Computed values

Calculations on a two-layer heterojunction with PtS2 above and polar α-In2Se3 below (2×2 on √3×√3 cells, rotated by 30°, the polar layer strained to fit, as the polar layer's dipole switches from away from PtS2 to toward it) with optB86b-vdW (remark: not checked against measurements) yield an energy change ΔE of 0.83 meV/Å², a change in electrostatic potential difference (top vacuum minus bottom vacuum) of 2.215 V and a shift in mean atomic-site electrostatic potential of PtS2 with respect to that of the polar layer of 1.072 V.